First-principles data

Within r2SCAN, VTaSi4 in C2/m is found to have an average Ta-site bond length (10 nearest neighbors) of 2.668 Å.
Within PBEsol, TaW2Ge3Si3 in Cm is found to have an average Ta-site bond length (10 nearest neighbors) of 2.694 Å.
Within r2SCAN, ZrTaSi4 in C2/m is found to have an average Ta-site bond length (10 nearest neighbors) of 2.741 Å.